{"compound": "α-cristobalite SiO2(101) with 4.9 single silanols per nm²", "system": "band of the Si-O stretch of OH bonded to Si (mixed with the motion of the slab's own bonds; the higher in wavenumber of 2 such; one mode per cell) at the reacting site before the step Al-O-H* + HfCl4 → Al-O-HfCl3* + HCl (earlier: AlMe3 monomer binds at O-H and loses Me as CH4, then H2O replaces the grafted group's Me with OH, releasing CH4 (twice)), 1.6 nm² cell", "method": "rev-vdW-DF2", "remark": "such values missed their lab check in r2SCAN+rVV10", "harmonic frequency [1/cm]": 957}